First-principles data

At the HSE06-D3(BJ)//r2SCAN+rVV10 level, the reaction O-[C4H12NSi]* + HfCl4 → O-HfCl3* + [C4H12NSi]Cl at a full inhibitor layer of bis(dimethylamino)dimethylsilane (bound by SiMe2(NMe2)2 + H* → SiC4H12N* + C2H7N; 1.8 per nm²) on amorphous Al$_2$O$_3$ film surface with an areal OH density of 7.2/nm² (surface cell area 1.11 nm²) (remark: not checked against measurements; one patch of a glass that a learned potential made; the separated products may be too high; the slab has a lower form) shows an E(separated products) − E(separated reactants) of -0.73 eV.
According to a mean-field microkinetic model on optB88-vdW//rev-vdW-DF2 (worse than guessing on published processes), thermally activated atomic layer deposition of TiAl on (110)-oriented, aluminum-terminated gamma TiAl via a TiBr$_4$–Al(C$_2$H$_5$)$_3$ pulse sequence (doses: 10 Pa for 2 s then 100 Pa for 10 s, with 5 s purges) (remark: this model missed its lab check; saturation is unsure, as dense layers rebuild the surface; growth, off the film's composition, with solid TiC favoured; the amount may depend on the film's assumed reach; the co-reactant alone keeps depositing its own metal) has a net growth per cycle (GPC) of Al at 300 °C of 8.9 atoms/nm² and a net growth per cycle (GPC) of Ti at 300 °C of 3.0 atoms/nm².
At the CCSD(T)//ωB97X-D3(BJ) level, dissociative electron capture by gaseous WF$_3$(OH) to form the WF$_3$⁻ anion and neutral OH (remark: not checked against measurements) shows a thermochemical onset at 0 K of 3.29 eV.
At the rev-vdW-DF2 level, the reaction MoO(OH)Br2* → MoOBr2* + OH* on Mo/N-terminated β-Mo2N(001) shows a breaking Mo-O bond distance at the TS of 3.19 angstrom, a transition-state imaginary-mode wavenumber with immobile slab atoms, sign dropped of 168 cm^-1, a net QTAIM charge on the adsorbate in the transition state of -1.37 e and a ΔZPE‡ (forward) of -0.03 eV.
According to PBEsol on r2SCAN geometries, Rh diffusion by exchange with a vacancy in cubic Mo (Im$\bar{3}$m, no. 229) (replacing molybdenum, with a molybdenum-site vacancy as its partner) (remark: not checked against measurements) has a migration energy for three-dimensional diffusion of 1.17 eV, a highest saddle-point energy for solute jumps, relative to the most stable solute–vacancy pair of 0.83 eV and a solute–vacancy binding energy (positive = attractive) of 0.48 eV.
At the r2SCAN+rVV10 level, the reaction [C4H7O]* + MoO2Cl2 → Cl* + [C4H7O]MoO2Cl* at a full inhibitor layer of butanal (bound by butanal → C4H7O* + ½ H2; 4.0 per nm²) on clean W(110) surface (surface cell area 1.48 nm²) (remark: not checked against measurements) shows an adsorbed-product state energy with respect to the isolated reactants of -1.55 eV.
At the ωB97M-V/SMD//B3LYP-D4 level, the second transition state in the aqueous cleavage of the Ge-Ge bond of GeH(GeH3)F-GeH3 (a cluster model of germanium) by water (3 further explicit waters, in pure water, associative path; at this point: Ge-Ge breaks and H transfer) shows a Ge-Ge Wiberg bond order (bond to the leaving group) of 0.14, a partial charge on the central Ge from IAO population analysis of 1.03 e and an intrinsic atomic orbital (IAO) charge of the departing germanium of -0.35 e.
According to ωB97M-V//ωB97X-D3(BJ), the gas-phase dissociation Ta(iPr)F4⁺ → Ta(iPr)F3 + F⁺ (remark: not checked against measurements) has a fragmentation energy at 0 K of 14.48 eV.